{"compound": "ordered Sn0.5Ge0.5Te", "space_group": "#123", "system": "(110) face, film thickness 9.2 Å", "method": "PBEsol", "mean distance to the nearest neighbour [Å]": 2.934, "distance between the film's outermost nuclei [Å]": 6.114, "shortest distance between two atoms [Å]": 2.788}
{"compound": "1T-FeCl2", "space_group": "P-3m1", "system": "sheet, 2 layers", "method": "rev-vdW-DF2", "work function [eV]": 5.7}
{"compound": "W3GeSi5", "space_group": "Fmm2", "system": "(100) surface, 4.6 Å film", "method": "PBEsol", "mean distance to the nearest neighbour [Å]": 2.545, "distance between the film's outermost nuclei [Å]": 3.100, "shortest distance between two atoms [Å]": 2.519}
{"compound": "TiTaRu2", "space_group": "#123", "method": "PBE", "lattice constant a [Å]": 3.112, "lattice constant c [Å]": 6.302, "density [g/cm³]": 11.72, "mean distance to the nearest neighbour [Å]": 2.692, "shortest distance between two atoms [Å]": 2.677}
{"compound": "γ-copper monobromide", "system": "(110) face, film thickness 6.1 Å", "method": "r²SCAN", "ionization energy [eV]": 5.4}
{"compound": "B2 TiOs", "space_group": "#221", "system": "neutral titanium vacancy (VTi), 32 atoms per supercell", "method": "LDA", "density of states within about 0.4 eV of the Fermi level [states/eV per atom]": 0.388}
{"compound": "cubic Laves phase ZrZn2", "method": "LAK", "remark": "doubtful", "density of states within about 0.4 eV of the Fermi level [states/eV per atom]": 0.889}
{"compound": "AgAl6", "space_group": "#12", "system": "neutral silver-on-aluminum antisite (AgAl) (next to 2 Ag and 10 Al), supercell of 28 atoms, under aluminum-rich conditions", "method": "PET-MAD-S 1.6 (machine-learned potential)", "defect formation energy [eV]": 0.0}
{"compound": "ordered Sn0.25Si0.25Ge0.5", "space_group": "#1", "system": "neutral tin vacancy (VSn) (site 3 of 3), 24-atom cell, μi = μi(pure element)", "method": "MACE-MPA-0 (machine-learned potential)", "defect formation energy [eV]": 1.5}
{"compound": "CoAl6", "space_group": "#12", "system": "(100) face, film thickness 4.3 Å", "method": "EAM (force field)", "surface energy [J/m2]": 1.6}
{"compound": "ordered Ta0.5Nb0.5Mo2P3", "space_group": "#8", "system": "arsenic-for-phosphorus substitution (AsP) (site 2 of 3), substituted fraction x = 1/12", "method": "r²SCAN", "lattice constant a [Å]": 11.35, "lattice constant b [Å]": 6.470, "lattice constant c [Å]": 5.675, "mean distance from the doped site to its 6 nearest neighbours [Å]": 2.545, "change in volume per atom [%]": 0.938}
{"compound": "Al3As2Sb", "space_group": "P3m1", "system": "neutral As-on-Sb antisite, 54-atom cell, from the pure elements", "method": "WC", "remark": "doubtful: it includes the strain energy of another functional's geometry", "defect formation energy [eV]": -0.9}
{"compound": "InGaAlN3", "space_group": "#156", "system": "germanium-for-gallium substitution (GeGa) (site 2 of 2), 16.7% Ge substitution", "method": "PBEsol", "calculated widest gap near the Fermi level [eV]": 0.546, "calculated gap between filled and empty levels [eV]": 0.000}
{"compound": "CdCuO2", "space_group": "P3m1", "system": "Fe substituting for Cu (site 2 of 2), 25% Fe", "method": "LDA", "density of states within about 0.4 eV of the Fermi level [states/eV per atom]": 0.591, "largest spin moment on one atom [μB]": 3.650}
{"compound": "RhNiAs", "space_group": "#129", "system": "(100) face, film thickness 8.9 Å", "method": "r²SCAN", "density of states within about 0.2 eV of the Fermi level [states/eV per atom]": 0.508}
{"compound": "NaCl-type calcium monoselenide", "system": "phosphorus-for-selenium substitution (PSe), substituted fraction x = 1/16", "method": "LAK", "net spin moment of the cell [μB]": 0.998, "largest spin moment on one atom [μB]": 0.264}